DFT results

r2SCAN run on MgO (space group P42/mnm), -0.5% uniaxial strain along [110] (remark: doubtful: differences from other cells or methods may come from unequal k-meshes, smearings or other settings) finished: lowest ω_opt(Γ) (< 0 if imaginary) = 127.2 cm⁻¹
HSE06 run on monoclinic Sn2GeSe2S (space group Cm) finished: cell volume per atom = 26 Å³/atom
vdW-DF3-opt1 run on ZrTe (space group P4/nmm), +2.4% biaxial strain in the (001) plane (remark: without LO-TO splitting) finished: ω_max(Γ) = 181 cm⁻¹
r2SCAN run on hexagonal Ta3CN2 (space group P-62m) finished: bulk resistivity × MFP, c direction = 23.97 10⁻¹⁶ Ω m²